Simulation summary

formula; space group; functional; remark; Ti₃Rh₂Cu₂Al–Nb₃Rh₂Cu₂Al mixing energy (Pmm2 endmembers as reference) [meV/atom]
Ti₂NbRh₂Cu₂Al; Pmm2, orthorhombic; mBEEF; doubtful: it includes the strain energy of another functional's geometry; 6.036